First-principles data

[DFT (r2SCAN)] triclinic SrCaVWO6 [P-1], (121)-oriented surface: specific surface energy = 1.5 J/m2
[r2SCAN+rVV10] tetragonal ScCoPdIn [P4/nmm], (100)-oriented surface: specific surface energy = 1.8 J/m2
[r2SCAN+rVV10] triclinic Pr2B4O8ICl [P1], (001)-oriented surface: specific surface energy = 0.1 J/m2
[r2SCAN+U] CrBO3 [R-3c], (10-14) surface: specific surface energy = 1.2 J/m2
[DFT (PBEsol)] monoclinic YFeCuGe2 [P21/m], (102)-oriented surface: specific surface energy = 1.4 J/m2
[r2SCAN+rVV10] monoclinic InGaS3 [Cc], (20-1)-oriented surface: specific surface energy = 0.6 J/m2
[DFT (r2SCAN)] monoclinic Cd3NiCr8S16 [Cc], (021)-oriented surface (remark: may be polar): specific surface energy = 1.0 J/m2
[DFT (r2SCAN)] cubic LiGa6As9 [F-43m], (111)-oriented surface: specific surface energy = 0.5 J/m2